Simulation summary

- monoclinic Al2GaIn5P6Sb2 (space group No. 6): r2SCAN lattice constant a 7.202 Å, b-axis lattice constant 4.161 Å, unit-cell edge length c 13.95 Å, ρ_calc 4.545 g/cm^3, mean nearest-neighbour distance 2.503 Å, lattice angle β of the conventional cell 99.89 deg
- monoclinic GaInSc2O6 (space group No. 8), (001)-plane biaxial strain: -1.2%: PBEsol lattice constant a 11.24 Å, b-axis lattice constant 3.113 Å, unit-cell edge length c 6.880 Å, ρ_calc 5.267 g/cm^3, mean nearest-neighbour distance 1.993 Å, shortest bond length from Ga to its first coordination sphere 1.874 Å